Q: What does DFT-r2SCAN give for ZnIrF6 (R-3)?
A: The n-type DOS effective mass is 17 m_0, the effective conduction band density of states (300 K) is 1.7e+21 cm^-3, the energy distance to the next-lowest conduction band with the same spin orientation is 2.45 eV, the energy separation to the opposite-spin conduction band minimum is 2.22 eV, the hole effective mass is 9.8 m_0 and the valence-band density-of-states effective mass is 18 m_0.

Task: estimate the r2SCAN+rVV10 result for tetragonal FrYSe4 (P4/nbm).
Answer: n-type DOS effective mass 1.8 m_0, effective conduction band density of states (300 K) 6.3e+19 cm^-3, energy separation between the two lowest conduction bands 0.33 eV, hole effective mass 0.46 m_0, valence-band density-of-states effective mass 1.2 m_0 and valence-band effective DOS at room temperature 3.2e+19 cm^-3